{"formula": "cubic diamond (C)", "case": "Li_C defect", "xc": "r²SCAN", "remark": "this charge state isn't settled", "shortest Li–C separation, defect charge 0 [Å]": 1.75, "Li off-site displacement, q = 0 [Å]": 0.07}